{"compound": "orthorhombic cerium iron cobalt phosphide Ce2Fe3CoP4", "space_group": "C222, no. 21", "method": "optB86b-vdW", "remark": "doubtful: it includes the strain energy of another functional's geometry", "energy of mixing from CeFe2P2 and CeCo2P2 in the I4/mmm structure [meV/atom]": 4.155}